Simulation summary

## 2H-AlN, Ga(Al)-Hf(Al) associate, charge 0, spin 1/2, about C1 symmetry, nucleus: Al with 4 N at 1.87 to 1.89 Å, 3.27 Å from the atom with the most spin
HSE06 results
remark: the isotropic part lacks core polarization
aluminum-27 A-tensor principal value closest to zero: 32.1 MHz
intermediate-magnitude principal value of the ²⁷Al hyperfine tensor: 32.2 MHz
²⁷Al principal hyperfine constant A_ii (largest in magnitude): 36.9 MHz